Ta$_4$Al$_3$ (P6/mmm), tungsten on the tantalum site (W$_{Ta}$) (8-fold site), 1 in 16 by MACE-MPA-0 (machine-learned potential) → substitution energy 0.25 eV
ScZrN$_2$ (R$\bar{3}$m), (11$\bar{2}$0) surface plane, 11.2 Å film by HISS → electron work function 2.32 eV